- Ti8Si2C3N [Cm, monoclinic]: GFN1-xTB (tight binding) (remark: doubtful: it includes the strain energy of another functional's geometry) energy of mixing from Ti4SiN2 and Ti4SiC2 in the Cmcm structure -9.026 meV/atom